Simulation summary

DFT-LDA gives ordered GeTe0.75Se0.25 (space group #221) a bulk modulus K of 62 GPa.
r²SCAN predicts that the (010) CrPdAs surface (space group #62) (d_slab = 3.8 Å) has a computed electronic band gap of 0.00 eV.